First-principles data

Compound	System	Method	Remark	⟨M–N⟩ bond length of 4-coordinated surface N atoms [Å]	Mean Bader charge of 4-coordinate nitrogen at the surface [e]	⟨M–O⟩ bond length of 2-coordinated surface O atoms [Å]	Mean Bader charge of 2-coordinate oxygen at the surface [e]
a free-standing (010) film of 6 cation layers cut from monoclinic (P21/c) ZrO2	with 1 × (3 O replaced by 2 N) on each face per 27 Å² cell	r²SCAN+rVV10	not checked against measurements	2.24	-1.74	1.97	-1.25